Simulation summary

According to r²SCAN+rVV10, C11H12Cl2 [P-1] has an elastic stiffness constant C11 of 19.9 GPa, an elastic stiffness constant C12 of 5.5 GPa, an elastic stiffness constant C13 of 3.7 GPa, an elastic stiffness constant C22 of 14.8 GPa, an elastic stiffness constant C23 of 7.8 GPa and an elastic stiffness constant C33 of 19.8 GPa.

At the r²SCAN level, Rh5Pt7 [C2/m] shows an elastic stiffness constant C44 of 127 GPa, an elastic stiffness constant C55 of 120 GPa, an elastic stiffness constant C66 of 125 GPa, an elastic stiffness constant C15 of -1.0 GPa, an elastic stiffness constant C25 of -0.5 GPa and an elastic stiffness constant C35 of -1.6 GPa.

At the r²SCAN level, TiTaMo2 [P4/mmm] shows an elastic stiffness constant C11 of 251 GPa, an elastic stiffness constant C12 of 196 GPa, an elastic stiffness constant C13 of 176 GPa, an elastic stiffness constant C33 of 281 GPa, an elastic stiffness constant C44 of 18.6 GPa and an elastic stiffness constant C66 of 63.5 GPa.

According to r²SCAN, Fe3Al2Si3 [P-1] has an elastic stiffness constant C24 of 27.2 GPa, an elastic stiffness constant C25 of 10.0 GPa, an elastic stiffness constant C26 of -18.6 GPa, an elastic stiffness constant C34 of -1.4 GPa, an elastic stiffness constant C35 of -1.1 GPa and an elastic stiffness constant C36 of 10.5 GPa.